Calculated properties

Crystal & Symmetry & Method & ΔE_f [eV per atom] \\
\hline
HgIrBr6 & C2/m & r²SCAN+rVV10 & -0.34 \\
Hf2TiPd2Al5 & P4/mbm & r2SCAN & -0.60 \\
NiCr3(SO4)6 & R3 & r²SCAN+U & -1.68 \\
ScCo2NiB & P4/mmm & r2SCAN & -0.34 \\
V6Fe5Ni & Immm & r2SCAN & -0.05 \\
Mg7Si8O22(O2) & C2/m & r2SCAN & -2.94 \\
K2CeCuF8 & P-1 & r2SCAN & -3.14 \\
BaPrTcN4 & P21/m & r2SCAN & -0.94 \\